Computed values

| Compound | Space group | System | experimental value | Functional | Remark | Result |
|---|---|---|---|---|---|---|
| lithium trisilicate (Li2Si3O7) | Pbcm, orthorhombic | -1.6% [100] uniaxial strain | - | r²SCAN+rVV10 | - | energy relative to the unstrained cell 0.843 meV/atom; uniaxial stress, positive in tension -1.412 GPa |
| Cd4OS3 | Pmn2_1, orthorhombic | -1.5% [100] uniaxial strain | - | HSE | - | longest distance from O to its first shell of neighbours 2.226 Å; mean transverse strain 0.540 % |
| SiGe3N4O2 | P1, triclinic | - | - | GGA-PBEsol | - | volume 13.3 Å³ per atom |
| FeSnPb | Ima2, orthorhombic | alternating spin-up and spin-down (100) planes | - | r²SCAN | - | volume 21.4 Å³ per atom |
| CaSnCl4 | C2/m, monoclinic | - | - | LDA | - | electron effective mass 0.83 electron masses |
| RuBi2 | Pnnm, orthorhombic | - | - | HSE | - | lowest optical phonon at the zone centre (negative if imaginary) 65.05 cm⁻¹ |
| YZr2Au3 | P4/mmm, tetragonal | - | - | OFR2 | - | volume 20.5 Å³ per atom |
| MgCdZnSe3 | P6_3mc, hexagonal | under 6 GPa | - | evGW0@r²SCAN | - | calculated band gap 2.71 eV |
| Ge3Si2C | Cm | +2% biaxial strain in the (001) plane | - | GGA-PBEsol | - | volume 18.0 Å³ per atom |
| FePt4Pd3 | I4/mmm, tetragonal | - | - | GGA-PBEsol | - | volume 14.5 Å³ per atom |
| SrTiH4 | R-3m | at 6 GPa | - | r²SCAN | - | volume 9.9 Å³ per atom |
| C6H2F4O2 | P2_1/c, monoclinic | under 1.5 GPa | - | r²SCAN+rVV10 | - | volume 9.4 Å³ per atom |
| BaLuCuS2Te | Cmcm, orthorhombic | - | - | SCAN0 | - | calculated smallest direct gap 2.117 eV |
| Na2MnSnTe4 | P-4, tetragonal | - | - | HSE | - | calculated band gap 1.52 eV |
| ordered Cd0.4Hg0.6Se | I-4m2, tetragonal | - | - | PBEsol+D3(BJ)+SOC | doubtful: it includes the strain energy of another functional's geometry | formation energy -0.27 eV per atom |
| ordered SnS0.75Se0.25 | Amm2, orthorhombic | - | - | r²SCAN+rVV10 | - | volume 24.6 Å³ per atom |
| Mg2BeZn2Te5 | I-4m2, tetragonal | -1.6% [110] uniaxial strain | - | PET-OMAD-S (machine-learned potential) | - | volume 28.6 Å³ per atom |
| CsTlZn2Sb2 | P-3m1, trigonal | - | - | r²SCAN | - | hole mass (harmonic mean over directions) 0.380 m_e |
| PbMoF6 | P312, trigonal | -3% [0001] uniaxial strain | - | GGA-PBEsol | - | volume 16.9 Å³ per atom |
| Ag7Si2 | P-3m1, trigonal | - | - | PET-OMat-S (machine-learned potential) | - | volume 17.3 Å³ per atom |
| Sc2Zr3N4 | P-3m1 | - | - | SevenNet-0 (machine-learned potential) | - | elastic constant C44 56.53 GPa; Poisson's ratio (Hill average) 0.325; longitudinal speed of sound in a polycrystal 6.670 km/s; transverse speed of sound in a polycrystal 3.398 km/s; elastic Debye temperature 478.9 K |
| Ni2Si | Pnma | -0.75% biaxial strain in the (100) plane | unstrained Ni2Si (Pnma): band gap = 0 eV (metallic, no gap) | r²SCAN | - | calculated band gap 0.00 eV |
| W2SnS6 | P3m1 | -3% biaxial strain in the (0001) plane, other dimensions held | - | r²SCAN+D3(BJ) | - | mean distance to the nearest neighbour 2.435 Å; shortest distance from Sn to its first shell of neighbours 2.483 Å; longest distance from Sn to its first shell of neighbours 2.484 Å |
| AuZn5 | P2_1/m, monoclinic | - | - | PET-OMat-S (machine-learned potential) | without LO-TO splitting | highest zone-center phonon 188 cm⁻¹ |
| CuPd5Cd2 | I4/mmm, tetragonal | - | - | MVS | - | density of states within about 0.2 eV of the Fermi level 0.518 states/eV per atom |
| AgLiAl2Te4 | I-4, tetragonal | - | - | AM05 | - | electron effective mass 0.17 electron masses |
| Ca2Ti2SnO8 | C2/m, monoclinic | +3% [001] uniaxial strain | - | GGA-PBEsol | - | volume 12.9 Å³ per atom |
| WMoO5 | Pmma | - | - | r²SCAN | - | calculated band gap 0.00 eV |
| SrCaAu2In2 | P-3m1, trigonal | - | - | PET-OMat-S (machine-learned potential) | - | bulk modulus 43 GPa |
| GdHgGa | P63/mmc | - | - | LDA | - | density of states within about 0.2 eV of the Fermi level 0.751 states/eV per atom; spin polarisation near the Fermi level -25.85 %; largest spin moment on one atom 6.975 μB |
| Mg3Pt3Ga2 | Immm, orthorhombic | - | - | r²SCAN | - | density 10.66 g/cm³; mean distance to the nearest neighbour 2.684 Å; lattice constant a 3.847 Å; lattice constant b 4.032 Å; lattice constant c 16.03 Å; mean distance from the Ga site to its 12 nearest neighbours 2.775 Å |
| Sc3PS2 | C2/c, monoclinic | - | - | rMS-RPBEl | - | density of states within about 0.4 eV of the Fermi level 0.404 states/eV per atom |